Calculated properties

reaction NH$_3$* + F* → NH$_2$* + HF* on Mo(321) precovered with 10.8 F per nm², 1.11 nm² cell
functional: r2SCAN+rVV10//rev-vdW-DF2
remark: the same calculation in rev-vdW-DF2 missed its lab check on clean surfaces' barriers; a lower minimum lies just before the saddle
barrier height from the separately adsorbed reactants: 0.96 eV

the reaction Rh(cod)(Cp)* + O* → Rh(Cp)* + cyclo[CH(O)CH2CH2CHCHCH2CH2CH]* on Rh(111) precovered with 5.1 O per nm², 1.57 nm² cell, cod: 1,5-cyclooctadiene
functional: r2SCAN+rVV10//rev-vdW-DF2
remark: the same calculation in rev-vdW-DF2 missed its lab check on clean surfaces' barriers; the barrier may be too high, as the path starts above the reactants' lowest state; only an estimate, as no saddle converged; the slab's lower magnetic state isn't used
barrier height from the separately adsorbed reactants: 3.21 eV

the reaction Ir(EtCp)(cod)* + O* → Ir(cod)* + cyclo[C(CH2CH3)(O)CHCHCHCH]* on Ir(100), cod: 1,5-cyclooctadiene
functional: optB88-vdW//rev-vdW-DF2
remark: the same calculation in rev-vdW-DF2 missed its lab check; the path may rise further; only an estimate, as no saddle converged
barrier height from the separately adsorbed reactants: 0.46 eV

H* transfer to an acac ligand of Pt(acac)2* giving Pt(acac)* + Hacac* on Pt(111), Hacac: acetylacetone (enol), acac: acetylacetonate
functional: rev-vdW-DF2
remark: this method missed its lab check; the saddle is only one stage's, and another may be higher; DFT didn't follow the whole path
barrier height from the separately adsorbed reactants: 1.34 eV

the reaction ZrI4* + AlH3* → AlH3I* + ZrI3* on Al-terminated D023-ZrAl3(110)
functional: optB88-vdW//rev-vdW-DF2
remark: the same calculation in rev-vdW-DF2 missed its lab check
barrier height from the separately adsorbed reactants: 0.81 eV

reaction MoO$_2$Br$_2$* + SiI$_3$* → MoO$_2$Br* + SiBrI$_3$* on hexagonal MoSi$_2$(10-11) with Si termination
functional: r2SCAN+rVV10//rev-vdW-DF2
remark: the same calculation in rev-vdW-DF2 missed its lab check; the surface itself rearranges; an adsorbate has partly split; close to its periodic image, so may depend on the cell's size; further bonds break past the saddle
barrier height from the separately adsorbed reactants: 1.41 eV

the reaction AlCl3* + CuCl* → AlCl4* + Cu* on Al/Cu-terminated η2-CuAl(001) (axes b < c < a)
functional: optB88-vdW//rev-vdW-DF2
remark: the same calculation in rev-vdW-DF2 missed its lab check; only an estimate, as no saddle converged; further bonds break past the saddle
barrier height from the separately adsorbed reactants: 0.57 eV

*Al(N(CH3)2)3 + *RuCl2(CO)3 → *Al(N(CH3)2)3Cl + *RuCl(CO)3 step over the Al–Ru-terminated RuAl (110) facet
functional: r2SCAN+rVV10//rev-vdW-DF2
remark: the same calculation in rev-vdW-DF2 missed its lab check; the saddle is only one stage's, and another may be higher; a much lower path may exist; DFT didn't follow the whole path; the slab's lower magnetic state isn't used
barrier height from the separately adsorbed reactants: 3.30 eV

Ni(tmeda)Cl$_2$* + AlH(CH$_3$)$_2$* → Ni(tmeda)Cl* + AlH(CH$_3$)$_2$Cl* on the Al-terminated Ni$_2$Al$_3$(10-11) surface, tmeda: tetramethylethylenediamine
functional: RPBE//rev-vdW-DF2
remark: a lower path, on which other bonds change too, may exist; a much lower path may exist
barrier height from the separately adsorbed reactants: 0.99 eV